Relaxed structures from a DFT study of Hf at the coincidence interface of Ru(0001) with β-Si3N4(0001)

They can include metastable forms and reference structures, such as a clean host or a free molecule. Learned potentials proposed many of the starting structures, and made any amorphous part.

A slab (HfN96Ru150Si72), relaxed in r2SCAN with the first 67 atoms held:
319
Lattice="13.5215 0 0 -6.7608 11.71 0 0 0 35.77" pbc="T T F"
N 11.282 1.07 15.294
N 2.063 1.39 15.295
N 6.953 1.432 15.294
N 4.525 4.998 15.295
N 0.169 5.326 15.295
N 8.827 5.316 15.28
N -2.257 8.893 15.28
N 2.044 9.211 15.294
N 6.948 9.215 15.28
Si 5.221 1.648 15.429
Si -1.186 2.462 15.429
Si 9.543 3.704 15.356
Si -1.563 5.524 15.421
Si 5.563 6.399 15.421
Si 2.723 7.604 15.429
Si 5.194 9.401 15.356
Si -1.219 10.318 15.356
Si -4.003 11.5 15.421
N 4.496 0.027 15.486
N -2.228 3.9 15.486
N 4.488 7.787 15.486
N 9.013 0.001 16.692
Si 10.805 0.17 16.692
Si 7.971 1.469 16.692
N 8.974 2.833 16.679
N 2.252 3.904 16.69
Si 8.375 6.158 16.708
N -4.508 7.808 16.66
Si -2.761 8.08 16.708
Si 7.904 9.185 16.708
Si 1.502 10.075 16.692
N -0.181 10.261 16.679
N 4.724 10.329 16.679
Si 1.597 2.174 16.758
N -0.166 2.264 16.848
N 4.882 2.631 16.848
Si 4.079 4.202 16.758
Si 1.082 5.337 16.758
N 2.041 6.818 16.848
N -2.109 6.414 16.856
N 6.606 6.427 16.856
N -4.501 10.583 16.856
Ru -3.128 5.488 18.645
Ru 6.313 7.772 18.645
Ru -3.189 10.163 18.645
Ru 2.24 0.791 18.666
Ru -0.457 0.888 18.69
Ru 6.22 3.066 18.69
Ru 9.002 3.11 18.708
Ru 4.955 5.45 18.666
Ru 7.588 5.405 18.734
Ru -0.438 5.472 18.666
Ru -1.716 7.775 18.734
Ru 0.995 7.76 18.69
Ru -0.434 10.147 18.708
Ru -5.877 10.243 18.734
Ru 4.95 10.166 18.708
Ru 4.944 0.763 18.763
Ru 3.578 3.05 18.85
Ru -1.814 3.144 18.763
Ru 0.849 3.183 18.85
Ru 2.329 5.48 18.85
Ru -4.508 7.808 18.815
Ru 3.627 7.806 18.763
Ru 7.614 0.785 18.866
Ru 10.392 0.82 18.866
Ru 2.272 10.108 18.866
Hf 6.968 4.111 6.007
N -2.247 3.918 6.504
N 4.508 7.734 6.503
N -2.231 11.706 6.519
Si 9.464 3.604 6.575
Si 5.679 6.293 6.605
N 11.274 1.083 6.69
N 2.105 1.442 6.693
N 0.22 5.344 6.711
N -2.269 8.848 6.68
N 2.034 9.191 6.703
N 6.95 9.227 6.692
N 6.85 1.899 6.753
N 5.003 4.661 6.822
N 8.507 5.087 6.85
Si 2.805 0.024 6.947
Si 12.085 2.447 6.932
Si 5.361 9.195 6.93
Si -1.446 10.191 6.942
Si 5.283 1.473 7.038
Si -1.366 5.317 6.964
Si 2.852 7.83 6.964
N 8.964 0.016 7.992
Si 10.75 0.197 8.015
Si 1.559 2.308 8.043
N 2.294 3.924 8.03
N 9.02 7.787 8.033
Si -2.756 7.969 8.041
Si 7.957 9.209 8.033
Si 1.541 10.09 8.031
Si 7.987 1.485 8.076
N -0.213 2.52 8.139
Si 4.048 4.064 8.118
Si 1.226 5.336 8.053
Si 8.258 6.21 8.134
N -2.087 6.323 8.147
N 4.667 10.237 8.118
N -0.244 10.364 8.129
N -4.465 10.641 8.146
N 9.111 2.801 8.168
N 6.531 6.493 8.194
N 2.34 6.724 8.161
N 4.58 2.371 8.27
N 11.296 0.991 9.549
N 1.975 1.426 9.567
N 6.98 1.469 9.565
Si -1.209 2.44 9.608
Si 9.519 3.722 9.564
N -2.228 3.893 9.554
N 4.537 4.92 9.587
N 8.767 5.326 9.583
N 0.252 5.38 9.57
Si -1.513 5.512 9.619
Si 5.54 6.389 9.59
Si 2.739 7.639 9.624
N 4.496 7.831 9.569
N -2.22 8.793 9.551
N 1.968 9.235 9.558
N 7.003 9.292 9.557
Si 5.238 9.442 9.596
Si -1.226 10.245 9.613
Si -4.047 11.534 9.623
N -2.268 11.682 9.579
Si 5.219 1.586 9.69
N 9.011 0.004 10.994
Si 10.771 0.188 10.993
Si 7.982 1.439 11.002
Si 1.532 2.289 11.009
N -0.227 2.457 11.044
N 9.015 2.873 11.017
N 2.253 3.903 11.011
Si 4.007 4.097 11.024
Si 1.216 5.335 11.01
Si 8.286 6.189 11.008
N -2.02 6.372 11.043
N 6.525 6.376 11.046
N 9.01 7.805 10.993
Si -2.756 7.98 10.995
Si 7.971 9.231 10.995
Si 1.534 10.099 10.998
N -0.23 10.273 11.025
N 4.736 10.286 11.024
N -4.519 10.673 11.049
N 4.728 2.473 11.084
N 2.249 6.773 11.05
N 11.285 1.032 12.443
N 6.986 1.456 12.448
N 8.769 5.326 12.447
N -2.241 8.836 12.435
N 2.007 9.229 12.445
N 6.983 9.257 12.439
N 4.504 0.002 12.502
N 2.01 1.421 12.456
Si 5.225 1.618 12.523
Si -1.214 2.474 12.495
Si 9.511 3.718 12.458
N -2.251 3.905 12.496
N 4.521 4.94 12.464
N 0.225 5.354 12.456
Si -1.535 5.517 12.495
Si 5.547 6.382 12.492
Si 2.747 7.621 12.5
N 4.504 7.807 12.501
Si 5.221 9.421 12.463
Si -1.219 10.28 12.468
Si -4.015 11.525 12.498
N 9.014 0.001 13.911
Si 10.778 0.183 13.878
Si 7.979 1.439 13.882
Si 1.536 2.286 13.893
N -0.22 2.462 13.94
N 9.02 2.868 13.892
N 2.251 3.904 13.92
Si 4.008 4.097 13.898
Si 1.208 5.333 13.894
Si 8.294 6.195 13.875
N -2.029 6.381 13.938
N 6.537 6.377 13.941
N 2.239 6.766 13.943
N -4.509 7.808 13.893
Si -2.754 7.992 13.871
Si 7.973 9.234 13.871
Si 1.529 10.094 13.88
N -0.232 10.281 13.893
N 4.733 10.274 13.893
N -4.512 10.666 13.939
N 4.735 2.487 13.953
Ru 0.915 1.537 20.807
Ru 3.59 1.501 20.829
Ru 6.286 1.565 20.815
Ru 11.734 1.575 20.816
Ru -0.495 3.941 20.829
Ru 4.968 3.924 20.808
Ru 7.649 3.886 20.795
Ru 10.34 3.919 20.768
Ru 0.873 6.241 20.806
Ru 9.008 6.202 20.791
Ru 3.661 6.26 20.828
Ru -3.117 8.602 20.791
Ru -0.434 8.583 20.795
Ru 2.259 8.562 20.817
Ru 4.985 8.599 20.769
Ru 7.627 8.609 20.79
Ru -1.806 10.895 20.767
Ru 6.304 10.944 20.794
Ru 8.991 1.579 20.888
Ru 2.252 3.901 20.854
Ru -1.828 6.234 20.871
Ru 6.312 6.27 20.871
Ru -4.489 10.911 20.87
Ru 0.894 10.897 20.887
Ru 3.634 10.936 20.889
Ru 2.248 0.772 22.944
Ru 0.883 3.116 22.949
Ru 3.618 3.109 22.948
Ru -0.456 5.47 22.944
Ru 2.256 5.481 22.948
Ru 4.964 5.464 22.944
Ru 7.665 5.46 22.939
Ru 10.349 5.458 22.946
Ru -1.802 7.81 22.94
Ru 6.312 7.823 22.947
Ru -3.144 10.138 22.947
Ru 7.656 10.147 22.94
Ru 4.962 0.763 22.965
Ru 7.646 0.775 22.958
Ru 10.369 0.794 22.958
Ru 13.066 0.782 22.954
Ru 6.307 3.116 22.953
Ru 9.012 3.143 22.954
Ru 11.702 3.126 22.964
Ru 0.906 7.807 22.953
Ru 3.616 7.817 22.965
Ru 9.013 7.805 22.959
Ru -0.471 10.136 22.954
Ru 2.265 10.139 22.957
Ru 4.976 10.138 22.955
Ru 0.904 1.559 25.111
Ru 3.602 1.557 25.109
Ru 6.306 1.56 25.114
Ru 9.012 1.558 25.114
Ru 11.722 1.557 25.115
Ru -0.45 3.901 25.109
Ru 2.253 3.899 25.088
Ru 4.954 3.9 25.111
Ru 7.659 3.901 25.107
Ru 10.362 3.903 25.112
Ru -1.806 6.241 25.115
Ru 0.899 6.237 25.111
Ru 3.606 6.238 25.11
Ru 6.311 6.243 25.114
Ru 9.011 6.24 25.103
Ru -3.154 8.581 25.102
Ru -0.453 8.58 25.107
Ru 2.251 8.577 25.114
Ru 4.961 8.585 25.113
Ru 7.662 8.585 25.102
Ru -4.506 10.921 25.116
Ru -1.805 10.92 25.113
Ru 0.902 10.922 25.115
Ru 3.605 10.925 25.115
Ru 6.312 10.925 25.109
Ru 2.253 0.775 27.237
Ru 4.956 0.773 27.25
Ru 7.662 0.774 27.24
Ru 10.365 0.774 27.241
Ru 13.073 0.774 27.248
Ru 0.9 3.117 27.241
Ru 3.604 3.115 27.241
Ru 6.308 3.118 27.248
Ru 9.012 3.118 27.241
Ru -0.452 5.457 27.237
Ru 2.253 5.458 27.24
Ru 4.957 5.458 27.236
Ru 7.663 5.46 27.239
Ru 10.363 5.46 27.242
Ru -1.806 7.801 27.24
Ru 0.899 7.798 27.249
Ru 6.312 7.801 27.242
Ru -3.156 10.139 27.242
Ru -0.451 10.14 27.241
Ru 2.253 10.142 27.241
Ru 4.959 10.143 27.241
Ru 7.662 10.139 27.24
Ru 11.717 3.118 27.251
Ru 3.607 7.8 27.251
Ru 9.013 7.8 27.253
Ru 0.9 1.558 29.289
Ru 3.605 1.553 29.288
Ru 6.31 1.556 29.288
Ru 9.013 1.554 29.288
Ru 11.719 1.553 29.288
Ru -0.452 3.895 29.288
Ru 2.254 3.896 29.281
Ru 4.954 3.894 29.288
Ru 7.663 3.897 29.287
Ru 10.364 3.898 29.287
Ru -1.803 6.238 29.293
Ru 0.904 6.237 29.288
Ru 3.605 6.239 29.288
Ru 6.308 6.237 29.293
Ru 9.013 6.238 29.29
Ru -3.155 8.58 29.29
Ru -0.453 8.581 29.288
Ru 2.251 8.577 29.288
Ru 4.96 8.581 29.288
Ru 7.661 8.58 29.29
Ru -4.508 10.924 29.294
Ru -1.805 10.919 29.288
Ru 0.902 10.923 29.288
Ru 3.604 10.923 29.289
Ru 6.311 10.92 29.287

A slab (HfN96Ru149Si72), relaxed in r2SCAN with the first 67 atoms held:
318
Lattice="13.5215 0 0 -6.7608 11.71 0 0 0 35.77" pbc="T T F"
N 11.282 1.07 15.294
N 2.063 1.39 15.295
N 6.953 1.432 15.294
N 4.525 4.998 15.295
N 0.169 5.326 15.295
N 8.827 5.316 15.28
N -2.257 8.893 15.28
N 2.044 9.211 15.294
N 6.948 9.215 15.28
Si 5.221 1.648 15.429
Si -1.186 2.462 15.429
Si 9.543 3.704 15.356
Si -1.563 5.524 15.421
Si 5.563 6.399 15.421
Si 2.723 7.604 15.429
Si 5.194 9.401 15.356
Si -1.219 10.318 15.356
Si -4.003 11.5 15.421
N 4.496 0.027 15.486
N -2.228 3.9 15.486
N 4.488 7.787 15.486
N 9.013 0.001 16.692
Si 10.805 0.17 16.692
Si 7.971 1.469 16.692
N 8.974 2.833 16.679
N 2.252 3.904 16.69
Si 8.375 6.158 16.708
N -4.508 7.808 16.66
Si -2.761 8.08 16.708
Si 7.904 9.185 16.708
Si 1.502 10.075 16.692
N -0.181 10.261 16.679
N 4.724 10.329 16.679
Si 1.597 2.174 16.758
N -0.166 2.264 16.848
N 4.882 2.631 16.848
Si 4.079 4.202 16.758
Si 1.082 5.337 16.758
N 2.041 6.818 16.848
N -2.109 6.414 16.856
N 6.606 6.427 16.856
N -4.501 10.583 16.856
Ru -3.128 5.488 18.645
Ru 6.313 7.772 18.645
Ru -3.189 10.163 18.645
Ru 2.24 0.791 18.666
Ru -0.457 0.888 18.69
Ru 6.22 3.066 18.69
Ru 9.002 3.11 18.708
Ru 4.955 5.45 18.666
Ru 7.588 5.405 18.734
Ru -0.438 5.472 18.666
Ru -1.716 7.775 18.734
Ru 0.995 7.76 18.69
Ru -0.434 10.147 18.708
Ru -5.877 10.243 18.734
Ru 4.95 10.166 18.708
Ru 4.944 0.763 18.763
Ru 3.578 3.05 18.85
Ru -1.814 3.144 18.763
Ru 0.849 3.183 18.85
Ru 2.329 5.48 18.85
Ru -4.508 7.808 18.815
Ru 3.627 7.806 18.763
Ru 7.614 0.785 18.866
Ru 10.392 0.82 18.866
Ru 2.272 10.108 18.866
N 4.504 0.002 6.499
N -2.253 3.906 6.498
N 4.506 7.806 6.499
N 11.256 1.064 6.698
N 2.05 1.436 6.705
N 6.972 1.412 6.698
N 4.492 4.963 6.704
N 0.216 5.314 6.705
N 8.81 5.338 6.692
N -2.268 8.867 6.692
N 2.051 9.238 6.698
N 6.976 9.219 6.692
Si 2.809 0.046 6.943
Si 5.39 1.449 6.944
Si 12.079 2.415 6.944
Si 9.57 3.949 6.932
Si -1.367 5.352 6.943
Si 5.316 6.315 6.943
Si 2.81 7.849 6.944
Si 5.393 9.256 6.932
Si -1.444 10.219 6.932
Si 10.763 0.188 8.047
Si 7.978 1.423 8.048
Si 8.299 6.202 8.044
Si -2.76 7.992 8.044
Si 7.98 9.23 8.044
Si 1.539 10.103 8.047
N 9.013 0.001 8.075
Si 1.538 2.299 8.056
N 9.059 2.851 8.139
N 2.253 3.905 8.085
Si 4.001 4.089 8.056
Si 1.219 5.327 8.056
N -2.063 6.343 8.15
N 6.522 6.422 8.149
N -4.508 7.808 8.069
N 4.698 10.247 8.138
N -0.238 10.326 8.139
N -4.462 10.658 8.15
N 4.697 2.44 8.153
N -0.238 2.521 8.153
N 2.299 6.754 8.153
N 4.505 0.001 9.551
N 11.294 1.003 9.567
N 1.979 1.429 9.575
N 7.005 1.475 9.567
Si 5.248 1.623 9.622
Si -1.221 2.451 9.622
Si 9.491 3.737 9.605
N -2.255 3.905 9.551
N 4.533 4.905 9.575
N 8.74 5.333 9.561
N 0.246 5.38 9.575
Si -1.512 5.526 9.62
Si 5.539 6.354 9.619
Si 2.731 7.639 9.622
N 4.507 7.807 9.551
N -2.228 8.808 9.561
N 1.98 9.235 9.567
N 7.007 9.283 9.561
Si 5.249 9.43 9.605
Si -1.221 10.257 9.605
Si -4.031 11.544 9.619
N 9.013 0.001 11.017
Si 10.769 0.186 11.004
Si 7.976 1.429 11.004
Si 1.534 2.293 11.012
N -0.229 2.47 11.048
N 4.736 2.473 11.048
N 9.011 2.868 11.025
N 2.252 3.905 11.024
Si 4.008 4.088 11.012
Si 1.216 5.333 11.013
Si 8.294 6.198 10.997
N -2.023 6.376 11.045
N 6.531 6.372 11.045
N 2.251 6.771 11.048
N -4.508 7.808 11.003
Si -2.754 7.99 10.997
Si 7.979 9.236 10.997
Si 1.534 10.099 11.004
N -0.229 10.276 11.025
N 4.736 10.279 11.025
N -4.511 10.676 11.045
N 11.289 1.031 12.449
N 6.984 1.457 12.449
N 8.771 5.327 12.439
N -2.239 8.838 12.439
N 2.007 9.226 12.449
N 6.986 9.258 12.439
N 4.503 0.003 12.496
N 2.009 1.422 12.457
Si 5.223 1.619 12.5
Si -1.212 2.475 12.5
Si 9.512 3.72 12.466
N -2.251 3.906 12.496
N 4.525 4.935 12.457
N 0.224 5.357 12.457
Si -1.535 5.52 12.496
Si 5.546 6.377 12.496
Si 2.747 7.62 12.5
N 4.506 7.804 12.496
Si 5.224 9.419 12.466
Si -1.218 10.284 12.466
Si -4.014 11.527 12.496
N 9.013 0.001 13.915
Si 10.776 0.182 13.881
Si 7.975 1.437 13.882
Si 1.538 2.287 13.895
N -0.219 2.464 13.942
N 4.736 2.485 13.942
N 9.019 2.868 13.893
N 2.252 3.905 13.922
Si 4.011 4.094 13.894
Si 1.209 5.333 13.894
Si 8.296 6.196 13.872
N -2.031 6.381 13.939
N 6.539 6.376 13.939
N 2.241 6.765 13.942
N -4.508 7.808 13.895
Si -2.753 7.993 13.872
Si 7.975 9.235 13.872
Si 1.528 10.094 13.882
N -0.233 10.283 13.893
N 4.732 10.273 13.893
N -4.511 10.667 13.939
Ru 0.915 1.54 20.807
Ru 3.589 1.503 20.829
Ru 6.286 1.568 20.813
Ru 11.733 1.578 20.814
Ru -0.496 3.945 20.829
Ru 4.968 3.928 20.807
Ru 7.648 3.889 20.795
Ru 10.34 3.922 20.768
Ru 0.872 6.244 20.806
Ru 9.008 6.205 20.79
Ru 3.661 6.263 20.829
Ru -3.119 8.605 20.789
Ru -0.434 8.585 20.794
Ru 2.259 8.564 20.815
Ru 4.984 8.601 20.769
Ru 7.627 8.612 20.789
Ru -1.807 10.899 20.767
Ru 6.304 10.949 20.793
Ru 8.99 1.582 20.886
Ru 2.252 3.904 20.863
Ru -1.828 6.236 20.873
Ru 6.31 6.273 20.873
Ru -4.489 10.916 20.872
Ru 0.894 10.9 20.886
Ru 3.633 10.939 20.887
Ru 0.885 3.124 22.949
Ru 3.614 3.117 22.949
Ru 9.011 3.151 22.949
Ru 2.255 5.486 22.948
Ru 7.663 5.467 22.94
Ru 10.348 5.465 22.947
Ru -1.803 7.816 22.94
Ru 6.312 7.829 22.947
Ru -3.145 10.144 22.947
Ru 7.656 10.153 22.94
Ru 2.247 0.778 22.955
Ru 4.961 0.767 22.963
Ru 7.643 0.782 22.955
Ru 10.369 0.802 22.955
Ru 13.065 0.787 22.953
Ru 6.308 3.124 22.951
Ru 11.698 3.135 22.962
Ru -0.457 5.477 22.952
Ru 4.964 5.47 22.952
Ru -4.509 7.812 22.962
Ru 0.904 7.814 22.952
Ru 3.617 7.824 22.964
Ru -0.472 10.142 22.95
Ru 2.264 10.143 22.954
Ru 4.976 10.145 22.95
Ru 0.907 1.566 25.102
Ru 3.596 1.564 25.101
Ru 6.303 1.571 25.108
Ru 9.011 1.569 25.105
Ru 11.723 1.569 25.109
Ru -0.452 3.915 25.1
Ru 2.251 3.909 25.122
Ru 4.953 3.914 25.102
Ru 7.66 3.912 25.104
Ru 10.359 3.913 25.108
Ru -1.802 6.248 25.122
Ru 0.892 6.245 25.101
Ru 3.611 6.245 25.1
Ru 6.304 6.25 25.121
Ru 9.01 6.251 25.105
Ru -3.158 8.589 25.104
Ru -0.456 8.591 25.102
Ru 2.25 8.584 25.108
Ru 4.962 8.595 25.108
Ru 7.663 8.592 25.104
Ru -4.508 10.935 25.124
Ru -1.807 10.926 25.108
Ru 0.9 10.931 25.106
Ru 3.605 10.934 25.106
Ru 6.312 10.932 25.104
Ru 4.959 0.778 27.239
Ru 7.66 0.784 27.228
Ru 10.363 0.784 27.228
Ru 13.066 0.78 27.237
Ru 0.904 3.13 27.246
Ru 3.598 3.129 27.247
Ru 6.312 3.127 27.238
Ru 9.01 3.128 27.23
Ru 11.71 3.127 27.24
Ru 2.251 5.466 27.243
Ru 7.662 5.469 27.241
Ru 10.36 5.47 27.243
Ru -1.806 7.813 27.241
Ru 0.895 7.816 27.237
Ru 3.608 7.817 27.239
Ru 6.309 7.813 27.243
Ru -3.156 10.148 27.242
Ru 7.659 10.149 27.24
Ru -0.453 10.152 27.228
Ru 2.251 10.154 27.229
Ru 4.957 10.155 27.228
Ru 2.252 0.795 27.257
Ru -0.445 5.463 27.258
Ru 4.947 5.464 27.258
Ru -4.51 7.81 27.258
Ru 0.863 1.495 29.299
Ru 3.64 1.491 29.299
Ru 6.309 1.565 29.274
Ru 9.011 1.559 29.276
Ru 11.717 1.563 29.274
Ru -0.534 3.912 29.301
Ru 5.033 3.911 29.301
Ru 7.659 3.909 29.287
Ru 10.364 3.911 29.287
Ru -1.801 6.249 29.306
Ru 6.303 6.248 29.306
Ru 0.857 6.316 29.299
Ru 3.648 6.318 29.3
Ru 9.011 6.258 29.291
Ru -3.161 8.587 29.289
Ru -0.455 8.594 29.286
Ru 2.25 8.589 29.273
Ru 4.959 8.595 29.287
Ru 7.664 8.587 29.288
Ru -4.51 10.942 29.305
Ru -1.807 10.929 29.287
Ru 0.906 10.939 29.277
Ru 3.596 10.939 29.277
Ru 6.309 10.93 29.286
Hf 2.251 3.908 29.591

A slab (HfN96Ru150Si72), relaxed in r2SCAN with the first 67 atoms held:
319
Lattice="13.5215 0 0 -6.7608 11.71 0 0 0 35.77" pbc="T T F"
N 11.282 1.07 15.294
N 2.063 1.39 15.295
N 6.953 1.432 15.294
N 4.525 4.998 15.295
N 0.169 5.326 15.295
N 8.827 5.316 15.28
N -2.257 8.893 15.28
N 2.044 9.211 15.294
N 6.948 9.215 15.28
Si 5.221 1.648 15.429
Si -1.186 2.462 15.429
Si 9.543 3.704 15.356
Si -1.563 5.524 15.421
Si 5.563 6.399 15.421
Si 2.723 7.604 15.429
Si 5.194 9.401 15.356
Si -1.219 10.318 15.356
Si -4.003 11.5 15.421
N 4.496 0.027 15.486
N -2.228 3.9 15.486
N 4.488 7.787 15.486
N 9.013 0.001 16.692
Si 10.805 0.17 16.692
Si 7.971 1.469 16.692
N 8.974 2.833 16.679
N 2.252 3.904 16.69
Si 8.375 6.158 16.708
N -4.508 7.808 16.66
Si -2.761 8.08 16.708
Si 7.904 9.185 16.708
Si 1.502 10.075 16.692
N -0.181 10.261 16.679
N 4.724 10.329 16.679
Si 1.597 2.174 16.758
N -0.166 2.264 16.848
N 4.882 2.631 16.848
Si 4.079 4.202 16.758
Si 1.082 5.337 16.758
N 2.041 6.818 16.848
N -2.109 6.414 16.856
N 6.606 6.427 16.856
N -4.501 10.583 16.856
Ru -3.128 5.488 18.645
Ru 6.313 7.772 18.645
Ru -3.189 10.163 18.645
Ru 2.24 0.791 18.666
Ru -0.457 0.888 18.69
Ru 6.22 3.066 18.69
Ru 9.002 3.11 18.708
Ru 4.955 5.45 18.666
Ru 7.588 5.405 18.734
Ru -0.438 5.472 18.666
Ru -1.716 7.775 18.734
Ru 0.995 7.76 18.69
Ru -0.434 10.147 18.708
Ru -5.877 10.243 18.734
Ru 4.95 10.166 18.708
Ru 4.944 0.763 18.763
Ru 3.578 3.05 18.85
Ru -1.814 3.144 18.763
Ru 0.849 3.183 18.85
Ru 2.329 5.48 18.85
Ru -4.508 7.808 18.815
Ru 3.627 7.806 18.763
Ru 7.614 0.785 18.866
Ru 10.392 0.82 18.866
Ru 2.272 10.108 18.866
Hf 13.239 0.034 6.226
N 4.457 7.717 6.422
Si 4.337 9.617 6.435
N 11.241 3.903 6.49
N -5.674 10.157 6.543
N -2.459 11.613 6.534
Si -1.12 2.485 6.589
N 4.494 4.929 6.717
N 0.182 5.302 6.703
N 8.761 5.305 6.678
N -2.234 8.787 6.667
N 6.83 1.293 6.75
N 2.455 9.241 6.809
N 1.576 1.023 6.86
N 11.51 1.003 6.855
Si 9.583 3.95 6.936
Si -1.408 5.322 6.937
Si 5.301 6.304 6.921
Si -1.512 10.196 6.923
Si -4.302 11.287 6.935
Si 5.234 1.306 6.992
Si 2.855 7.631 6.974
N 9.01 0.025 8.039
Si 7.918 1.427 8.034
N 2.239 3.82 8.027
Si 8.281 6.185 8.022
N 9.014 7.783 8.022
Si -2.738 7.955 8.034
Si 1.474 2.224 8.112
N 9.042 2.823 8.11
Si 3.987 4.046 8.053
Si 1.158 5.222 8.065
N 6.511 6.465 8.115
Si -5.364 9.3 8.073
Si 1.587 10.123 8.075
N -0.206 10.249 8.081
N 4.74 10.315 8.077
Si 10.752 0.243 8.152
N 4.623 2.382 8.175
N -0.238 2.583 8.197
N -2.079 6.314 8.158
N 2.201 6.697 8.191
N -4.197 10.522 8.453
N 8.709 5.321 9.544
N 4.474 7.804 9.494
N 7.017 9.297 9.469
Si 5.253 9.427 9.495
N 4.615 0.001 9.623
N 11.274 1.045 9.611
N 2.016 1.4 9.611
N 7.023 1.496 9.574
Si 5.275 1.627 9.643
Si -1.227 2.493 9.595
Si 9.47 3.725 9.591
N 11.23 3.913 9.561
N 4.523 4.894 9.56
N 0.22 5.335 9.59
Si -1.538 5.509 9.629
Si 5.524 6.359 9.589
Si 2.712 7.627 9.632
N -2.172 8.767 9.555
N 1.986 9.239 9.566
Si -1.173 10.219 9.598
Si -3.908 11.553 9.733
Si 10.787 0.174 11.02
Si 7.989 1.43 11.009
Si 1.527 2.286 11.025
N -0.235 2.471 11.049
N 9.006 2.869 11.026
N 2.251 3.901 11.016
Si 4.007 4.086 11.011
Si 1.203 5.319 11.018
Si 8.285 6.202 10.978
N 6.517 6.383 11.02
N -4.508 7.815 10.967
Si -2.745 7.985 10.992
Si 7.987 9.256 10.965
Si 1.546 10.096 11.02
N -0.205 10.25 11.033
N 4.76 10.266 10.973
N 2.264 11.704 11.011
N 4.749 2.481 11.059
N -2.033 6.367 11.054
N 2.233 6.769 11.053
N -4.488 10.678 11.116
N 6.99 1.447 12.45
N 8.763 5.332 12.426
N -2.234 8.835 12.437
N 6.989 9.256 12.411
Si 5.227 9.418 12.433
N 4.507 0.005 12.519
N 11.297 1.019 12.459
N 2.011 1.427 12.475
Si 5.229 1.619 12.508
Si -1.21 2.471 12.498
Si 9.51 3.724 12.461
N 11.267 3.902 12.502
N 4.521 4.939 12.453
N 0.22 5.354 12.464
Si -1.54 5.514 12.501
Si 5.544 6.378 12.483
Si 2.749 7.615 12.503
N 4.504 7.802 12.476
N 2.022 9.225 12.454
Si -1.215 10.281 12.466
Si -4.014 11.531 12.541
N 9.017 -0.001 13.916
Si 10.782 0.173 13.886
Si 7.979 1.437 13.884
Si 1.535 2.294 13.902
N -0.22 2.467 13.946
N 4.74 2.489 13.945
N 9.016 2.871 13.891
N 2.254 3.909 13.924
Si 4.012 4.097 13.893
Si 1.208 5.333 13.897
Si 8.294 6.195 13.866
N -2.034 6.38 13.941
N 6.536 6.378 13.931
N 2.242 6.765 13.944
N 9.012 7.808 13.884
Si -2.754 7.993 13.87
Si 7.969 9.232 13.862
Si 1.53 10.094 13.885
N -0.23 10.278 13.894
N 4.738 10.264 13.878
N -4.518 10.662 13.962
Ru 0.914 1.538 20.808
Ru 3.59 1.502 20.829
Ru 6.286 1.565 20.815
Ru 11.733 1.576 20.816
Ru -0.495 3.942 20.829
Ru 4.968 3.925 20.808
Ru 7.649 3.887 20.795
Ru 10.34 3.92 20.769
Ru 0.873 6.242 20.806
Ru 9.008 6.202 20.791
Ru 3.66 6.261 20.828
Ru -3.117 8.603 20.791
Ru -0.434 8.584 20.795
Ru 2.259 8.562 20.817
Ru 4.985 8.6 20.769
Ru 7.626 8.61 20.79
Ru -1.806 10.896 20.768
Ru 6.304 10.945 20.794
Ru 8.99 1.58 20.888
Ru 2.252 3.902 20.854
Ru -1.828 6.235 20.871
Ru 6.312 6.271 20.871
Ru -4.489 10.912 20.87
Ru 0.894 10.898 20.888
Ru 3.634 10.936 20.889
Ru 2.248 0.774 22.945
Ru 0.883 3.118 22.949
Ru 3.617 3.111 22.948
Ru -0.456 5.471 22.944
Ru 2.256 5.483 22.948
Ru 4.964 5.465 22.944
Ru 7.664 5.461 22.939
Ru 10.348 5.46 22.947
Ru -1.802 7.811 22.941
Ru 6.311 7.824 22.947
Ru -3.144 10.14 22.947
Ru 7.656 10.149 22.94
Ru 4.962 0.764 22.965
Ru 7.645 0.776 22.958
Ru 10.369 0.796 22.958
Ru 13.065 0.784 22.954
Ru 6.306 3.118 22.953
Ru 9.012 3.144 22.954
Ru 11.701 3.128 22.964
Ru 0.906 7.809 22.953
Ru 3.616 7.819 22.965
Ru 9.013 7.807 22.959
Ru -0.471 10.138 22.954
Ru 2.265 10.14 22.957
Ru 4.976 10.14 22.955
Ru 0.903 1.561 25.111
Ru 3.601 1.559 25.109
Ru 6.306 1.562 25.115
Ru 9.012 1.56 25.114
Ru 11.722 1.56 25.115
Ru -0.451 3.903 25.109
Ru 2.252 3.901 25.088
Ru 4.954 3.903 25.111
Ru 7.659 3.904 25.107
Ru 10.362 3.905 25.112
Ru -1.807 6.244 25.115
Ru 0.899 6.24 25.111
Ru 3.606 6.24 25.11
Ru 6.31 6.246 25.114
Ru 9.01 6.242 25.103
Ru -3.155 8.584 25.102
Ru -0.453 8.583 25.107
Ru 2.251 8.579 25.114
Ru 4.961 8.587 25.113
Ru 7.661 8.587 25.102
Ru -4.507 10.924 25.116
Ru -1.806 10.922 25.113
Ru 0.901 10.925 25.115
Ru 3.605 10.928 25.116
Ru 6.311 10.928 25.109
Ru -0.449 0.778 27.248
Ru 2.252 0.778 27.237
Ru 4.955 0.776 27.25
Ru 7.661 0.777 27.24
Ru 10.365 0.777 27.241
Ru 0.9 3.12 27.241
Ru 3.604 3.118 27.241
Ru 6.307 3.121 27.248
Ru 9.011 3.121 27.241
Ru -0.453 5.46 27.237
Ru 2.253 5.461 27.24
Ru 4.956 5.461 27.236
Ru 7.662 5.463 27.239
Ru 10.363 5.463 27.242
Ru -1.807 7.804 27.24
Ru 0.898 7.801 27.249
Ru 6.311 7.804 27.242
Ru -3.157 10.142 27.242
Ru -0.452 10.143 27.241
Ru 2.252 10.145 27.242
Ru 4.958 10.146 27.241
Ru 7.661 10.143 27.24
Ru 11.717 3.121 27.251
Ru 3.606 7.803 27.251
Ru 9.013 7.803 27.253
Ru 0.899 1.561 29.289
Ru 3.605 1.556 29.288
Ru 6.309 1.559 29.288
Ru 9.012 1.557 29.288
Ru 11.718 1.556 29.288
Ru -0.453 3.899 29.288
Ru 2.253 3.899 29.281
Ru 4.953 3.897 29.288
Ru 7.662 3.9 29.287
Ru 10.363 3.902 29.288
Ru -1.803 6.241 29.293
Ru 0.903 6.24 29.288
Ru 3.604 6.242 29.288
Ru 6.307 6.241 29.293
Ru 9.012 6.241 29.29
Ru -3.156 8.583 29.29
Ru -0.454 8.584 29.288
Ru 2.25 8.581 29.288
Ru 4.96 8.584 29.288
Ru 7.66 8.583 29.29
Ru -4.509 10.927 29.294
Ru -1.806 10.923 29.288
Ru 0.901 10.926 29.288
Ru 3.603 10.927 29.289
Ru 6.31 10.923 29.287
